{"compound": "TaZr2HfN4", "space_group": "No. 156", "system": "(0001) biaxial strain, ε = -0.5%", "method": "PBE", "mean atomic volume [Å3/atom]": 11.5}